| compound | space group | case | theory | result |
|---|---|---|---|---|
| HfZrW2Cr2 | Imm2 | -0.8% uniaxial strain along [010] | PBEsol | DOS within ~0.2 eV of EF 0.542 states/eV per atom; ΔE vs. the undeformed cell 0.878 meV per atom; axial stress under uniaxial loading (tensile positive) -2.083 GPa |
| orthorhombic Ag-Cu-Ni-Sn compound AgCuNiSn | Pmm2 | -3% uniaxial strain along [001] | vdW-DF-C09 | DOS within ~0.2 eV of EF 0.456 states/eV per atom |